First-principles data

crystal, symmetry, case, method, remark, result
SiC, -, "O migration by the vacancy mechanism, 4H, on C's site, paired with a vacancy of C, charge +2", r²SCAN, this method missed its lab check, migration barrier (within the (0 0 1) plane) 4.14 eV
GaP, F-43m, "Be migration by the interstitial mechanism, zinc-blende, charge +2", r²SCAN, -, migration barrier (in all three dimensions) 0.97 eV